Computed values

Task: estimate the r2SCAN+rVV10 result for the etch step HF(g) → F (on 1 Al) + H (on 1 O), with the surface's O-Al and O-Al parted (HF splitting its H-F bond, starting over Al and O) on a-Al2O3 (7.2 F/nm²) (1.11 nm² cell) (remark: one patch of a glass that a learned potential made; the surface is metastable, as it has a lower form).
Answer: ΔE_ZPE, adsorbed reactant to TS -0.05 eV, ΔE_ZPE of the transition state vs. separated reactants 0.03 eV, ΔZPE for reactant adsorption 0.08 eV and zero-point vibrational energy (ZPVE) contribution to the reaction energy from isolated reactants to product 0.09 eV

Q: What does DFT-HSE06 give for the C-H pair (C_{O}–H_{i}) in monoclinic gallium oxide (on the O site with 3 Ga neighbours at a mean 1.91 Å, net spin 0 μB at charge +1 and 1 μB at charge 0, in a metastable form at charge +1) (remark: a lower electronic state was found; one charge is never the lowest (negative U); the host also self-traps holes; such energies were too low in their lab check)?
A: The photon energy of vertical emission on hole capture at charge 0, if radiative is 0.18 eV.

Task: estimate the r2SCAN+rVV10 result for a Zr atom (in C11H24N3Zr; bonded to 3 N and 5 C, and to O of the surface) of reacted ZrCp(NMe2)3 (turned into C11H24N3Zr (with H from the slab, on O)) on β-Si3N4(0001) surface with 6.0 OH and 6.0 NH groups per nm² (coverage 0.67 per nm²) (remark: the surface is metastable, as it has a lower form; other products may be lower).
Answer: shortest Zr–N bond length 2.06 Å, maximum bond distance r_max(Zr–N) 2.52 Å, shortest Zr–C bond length 2.52 Å, maximum bond distance r_max(Zr–C) 2.56 Å, d(Zr–O_surf) 2.25 Å and z − z(top heavy atom of the adsorbate-free surface) 2.4 Å

Q: What does HSE06 on r2SCAN geometries give for an O atom (bonded to 3 In and 1 Ga at 2.10 to 2.18 Å) in amorphous phase of In-Ga-Zn-O with 3:2:1 cation stoichiometry (defect-free, quenched sample 3) (remark: such values missed their lab check; a learned potential made the glass)?
A: The NQCC C_Q for ¹⁷O is 1.94 MHz.

Task: estimate the rev-vdW-DF2 result for the reaction Al(MeCp)Cl2* → AlCl2* + (MeCp)* on Al-terminated D023-ZrAl3(110) (remark: this method missed its lab check).
Answer: activation barrier relative to the adsorbed reactant 0.43 eV and transition-state energy referenced to the vapor-phase reactant -1.97 eV

Task: estimate the HSE06 on r2SCAN geometries result for an O vacancy with two H 3.8 and 4.0 Å away (charge +1; as unbonded H and H on metal; the missing O was bonded to 3 Ga; the metals nearest to the vacant site are Ga at 1.7 Å, Ga at 2.1 Å, Ga at 2.5 Å, Ga at 3.0 Å and Ga at 3.4 Å) in amorphous oxide of Ga and Zn in the atomic ratio 5:1 (remark: not checked against measurements; a learned potential made the glass; this form is never the stable one in HSE06).
Answer: rms width of the whole ESR spectrum from In, Ga and H hyperfine coupling 23.5 mT, standard deviation σ of the entire In, Ga and H hyperfine pattern in ESR after removing the nucleus with the largest contribution 4.5 mT and spin delocalization (participation ratio, fraction of the ~170-atom cell) 0.016

Q: What does r2SCAN+rVV10 give for the band of the rock of CH3 bonded to Si (mixed with the antisymmetric Si-C stretch of CH3 bonded to Si; Si-C stretch of CH3 bonded to Si; the 3rd highest in wavenumber of 3 such; 2 modes per cell) at the reacting site after the step O-H* + SiMe3(NMe2) → O-SiMe3* + HNMe2 on OH-terminated 4H-SiC(0001) (one OH per surface Si atom) (1.0 nm² cell) (remark: not checked against measurements; an idealized termination; the product may have lower forms)?
A: The infrared intensity per cell for polarization perpendicular to the surface is 0.1 km/mol.

Task: estimate the r2SCAN on HSE06 geometries result for vanadium replacing Ga in ZB gallium arsenide (charge -1, spin 3/2, about C3v symmetry, nucleus: V with 4 As at 2.50 to 2.51 Å, part of the defect and with the most spin) (remark: transition-metal guests' couplings missed their lab check; the orbital term is left out, and may be large).
Answer: isotropic ⁵¹V hyperfine coupling constant 3.96 MHz and ⁵¹V anisotropic hyperfine coupling constant b (A_∥ = A_iso + 2b) 9.35 MHz

Q: What does DFT-PBEsol give for polar orthorhombic (Pca21) HfO2 with Ti on 6.25% of the cation sites ((111) film at -2% biaxial strain, one quasi-random Hf30Ti2O64 cell, uniform polarization reversal through the tetragonal structure) (remark: the same calculation in r2SCAN+rVV10 missed its lab check; real films switch at far lower fields)?
A: The intrinsic coercive field from the maximum slope of the switching path, forward is 12.4 MV/cm and the intrinsic coercive field from the maximum slope of the switching path, backward is 11.2 MV/cm.

Task: estimate the r2SCAN+rVV10//rev-vdW-DF2 result for the elementary step SiH2OCH3(ad) → CH3O(ad) + SiH2(ad) on HfSi(210) terminated by Si atoms (axis order b < c < a) (remark: the same calculation in rev-vdW-DF2 missed its lab check).
Answer: activation barrier relative to the adsorbed reactant 0.70 eV

Q: What does DFT-PBEsol give for polar orthorhombic (Pca21) Hf0.5Zr0.5O2 with Se on 1.56% of the anion sites (stress-free, one quasi-random Hf16Zr16O63Se cell) (remark: not checked against measurements)?
A: The lattice parameter a is 5.255 Å, the b-axis lattice parameter is 5.064 Å and the lattice constant c is 5.082 Å.

Task: estimate the DFT-HSE06 result for a Si vacancy near the interface between SiO2 and relaxed Si0.5Ge0.5(001) (8.9 Å into the Si0.5Ge0.5 from interface 2, at a site bonded to 2 Ge + 2 Si) (remark: one site in one model; shallow levels aren't counted).
Answer: equilibrium charge state with E_F = E_VBM of Si0.5Ge0.5 0.00 e and favored charge state under n-type-limit conditions, E_F = E_C of Si0.5Ge0.5 -2 e

Q: What does DD-PBE0 on HSE06 geometries give for the Te-Te pair (Te_{Si}–Te_{Si}) in silicon-I (charge +1, spin 1/2, about C3v symmetry, nucleus: Si with 3 Si at 2.33 to 2.35 Å and 1 Te at 2.57 Å, 4.88 Å from the atom with the most spin, mean of 3 alike) (remark: probably depends on the cell's size; the isotropic part lacks core polarization)?
A: The Si-29 contact hyperfine constant is -1.91 MHz and the anisotropic part b of the silicon-29 hyperfine interaction (where A∥ = a + 2b) is -0.88 MHz.

Task: estimate the rev-vdW-DF2 result for the dissociation of adsorbed Ir(cod)(Cp) into adsorbed Ir(cyclo[CH2CH2CHCHCH2CHCHCH])(Cp) and adsorbed H on Ir(100) (cod: 1,5-cyclooctadiene) (remark: this method missed its lab check).
Answer: activation barrier relative to the adsorbed reactant 0.71 eV and transition-state energy referenced to the vapor-phase reactant -1.07 eV

Q: What does DFT-r2SCAN give for the Ca-Be pair (Ca_{Ga}–Be_{i}) in wurtzite gallium nitride (P63mc) (charge +1)?
A: The net atomic charge from Bader analysis for one N atom 0.4 Å from the center of the defect is -1.89 e, the mean Bader charge per atom for 2 Ga atoms lying 2.0 Å from the defect center is 1.58 e, the net atomic charge from Bader analysis for one Ga atom 2.2 Å from the center of the defect is 1.60 e, the mean Bader charge per atom for 2 N atoms lying 3.0 Å from the defect center is -1.84 e, the N QTAIM charge (single atom, 3.3 Å from the defect centre, lower-valued of 2 site types there) is -1.67 e and the N QTAIM charge (single atom, 3.3 Å from the defect centre, higher-valued of 2 site types there) is -1.61 e.

Task: estimate the optB86b-vdW on r2SCAN geometries result for Ge replacing Mo (Ge_{Mo}) in cubic trimolybdenum silicide (Pm-3n) (remark: not checked against measurements).
Answer: solution energy of Ge relative to bulk Ge and bulk Mo 1.98 eV

Q: What does DD-PBE0 on HSE06 geometries give for Fe replacing Hf (Fe_{Hf}) in zircon-type hafnium silicate (charge +1, spin 7/2, about C1 symmetry, nucleus: Si with 4 O at 1.60 to 1.66 Å, 3.32 Å from the atom with the most spin)?
A: The Voronoi spin population of the atom is -0.012 electrons.

Task: estimate the HSE06-D3(BJ)//r2SCAN+rVV10 result for the reaction O-H* + O-TaCl4* → (O)2TaCl3* + HCl (later ligand exchange; following O-H* + TaCl5 → O-TaCl4* + HCl; the grafted Ta is bonded to one O and one OH of the surface) on a-InGaZnO4 surface with an areal OH density of 6.9 × 10¹⁴ cm⁻² (1.16 nm² cell) (remark: r2SCAN+rVV10 missed its lab check on barriers; a lower path may exist; one patch of a glass that a learned potential made).
Answer: activation energy E_a 0.81 eV, back-reaction barrier from the surface-bound products 0.17 eV and effective activation barrier E_eff (maximum height of any state above any preceding state, desorption included) 0.88 eV

Task: estimate the transition-state theory on ωB97M-V//r2SCAN+rVV10 result for the ligand transfer F* + CH3COOH → CH3COO* + HF, which hands CH3COO to a top Hf atom (originally bonded to 6 F) on HfF4(100) (1.52 nm² cell) (remark: r2SCAN+rVV10 missed its lab check on barriers; the products lie above the transition state).
Answer: lg(k/s⁻¹) at 150 °C, reactant already adsorbed -0.5, lg(k/s⁻¹) at 250 °C, reactant already adsorbed 2.0 and lg(k/s⁻¹) at 350 °C, reactant already adsorbed 3.7

Task: estimate the rev-vdW-DF2 result for an ordered monolayer of the phosphonic acid C8H19O3P (R-PO(OH)2 → RPO3* + H2, R = octyl) on pristine Ta(110) (5.21 molecules per nm², 2 per cell) (remark: this kind of calculation missed its lab check; such changes were mostly too negative).
Answer: Φ_coated − Φ_uncoated -2.98 eV

Q: What does DFT-HSE06 give for Br on O's site in WO3 (P21/c) (on the 4e site with 2 W neighbours at a mean 1.97 Å) (remark: a lower state may be missing; an unsure finite-size correction; the carriers may be the host's own; a charge may not be stable; this method missed its lab check on levels)?
A: The zero-phonon transition energy for electron capture by the q = +6 defect is 2.63 eV, the reorganisation energy λ for electron capture by a centre of charge +6 is 0.77 eV, the photoluminescence peak energy for radiative recombination of a conduction-band electron with the defect in charge state +6 is 1.85 eV and the emission bandwidth at 300 K for electron capture by a center of charge +6 is 0.55 eV.

Q: What does optB86b-vdW on r2SCAN geometries give for Pd diffusion by exchange with a vacancy in cubic hafnium nitride (Fm-3m) (on N's site, paired with a vacancy of N, rich limits set by the pure elements or spontaneous vacancies, ignoring other compounds) (remark: the same calculation in r2SCAN missed its lab check; diffusion in real samples may be far faster)?
A: The diffusion activation energy at the equilibrium vacancy concentration under Hf-rich conditions is 3.31 eV and the diffusion activation energy at the equilibrium vacancy concentration under N-rich conditions is 4.97 eV.

Q: What does B3LYP-D4/C-PCM give for the first transition state in the aqueous cleavage of the Ge-Ge bond of Ge(OH)2-Ge on an edge of a ten-atom cage cut from germanium and capped with H, as on a (100) face (a cluster model of germanium) by HF2⁻ (3 further explicit waters, etchant at 1 mol/L, associative path; at this point: Ge-F forms and H transfer)?
A: The Ge–Ge distance to the leaving group is 2.448 Å, the magnitude of the imaginary vibrational frequency is 71 cm^-1, the length of the forming Ge–F bond is 2.657 Å and the angle between the forming bond and the leaving-group bond is 90 degrees.

Q: What does G0W0@ωB97X-D3(BJ)//ωB97X-D3(BJ) give for gaseous Mo(allyl)(CO)2 (name: (allyl)dicarbonylmolybdenum) (remark: not checked against measurements; a ground state's spin is unsure)?
A: The ionisation energy of occupied level 13, counted from the highest, degenerate levels grouped is 15.0 eV, the ionisation energy of occupied level 14, counted from the highest, degenerate levels grouped is 15.3 eV, the ionisation energy of occupied level 15, counted from the highest, degenerate levels grouped is 16.4 eV, the ionisation energy of occupied level 16, counted from the highest, degenerate levels grouped is 17.5 eV, the ionisation energy of occupied level 17, counted from the highest, degenerate levels grouped is 18.3 eV and the ionisation energy of occupied level 18, counted from the highest, degenerate levels grouped is 18.8 eV.